Calculated properties

At the DFT-r2SCAN level, monoclinic Ca3Au4Sb2 [C2/m] shows a mean Bader charge (Ca) of 1.47 e, a mean Bader charge (Au) of -0.83 e and a mean Bader charge (Sb) of -0.54 e. According to r²SCAN+rVV10, Bi-IV has a mean Bader charge (Bi) of 0.00 e. According to r²SCAN+rVV10, tetragonal TlIn2Br2Cl [I4/mmm] has a mean Bader charge (Tl) of 0.71 e, a mean Bader charge (In) of 0.73 e, a mean Bader charge (Br) of -0.71 e and a mean Bader charge (Cl) of -0.75 e. According to DFT-r2SCAN, orthorhombic YHfZn4 [Pmmm] has a mean Bader charge (Y) of 1.57 e, a mean Bader charge (Hf) of 1.37 e and a mean Bader charge (Zn) of -0.74 e. According to r²SCAN+rVV10, orthorhombic K2PbSnS4 [Pmn21] has a mean Bader charge (K) of 0.82 e, a mean Bader charge (Pb) of 0.99 e, a mean Bader charge (Sn) of 1.61 e and a mean Bader charge (S) of -1.06 e. At the r²SCAN+U level, orthorhombic MgZnMoO4 [Imma] shows a mean Bader charge (Mg) of 1.75 e, a mean Bader charge (Zn) of 1.34 e, a mean Bader charge (Mo) of 2.31 e and a mean Bader charge (O) of -1.35 e. At the DFT-r2SCAN level, monoclinic Sr3In2Si4 [C2/m] shows a mean Bader charge (Sr) of 1.35 e, a mean Bader charge (In) of 0.08 e and a mean Bader charge (Si) of -1.05 e. According to DFT-r2SCAN, orthorhombic Ba3Pd3Au2 [Cmcm] has a mean Bader charge (Ba) of 1.30 e, a mean Bader charge (Pd) of -0.75 e and a mean Bader charge (Au) of -0.82 e.